PBEsol on HSE06 geometries predicts that Bi on In's site in bixbyite In2O3 [Ia-3] (charge +1, spin 1/2, on the In site with 6 O at a mean 2.19 Å, about C2 symmetry, nucleus: In with 6 O at 2.11 to 2.26 Å, 3.44 Å from the atom with the most spin, mean of 2 alike) has an e²Qq/h of ¹¹⁵In of 150 MHz and a net unpaired spin inside the atomic Voronoi polyhedron of 0.000 electrons.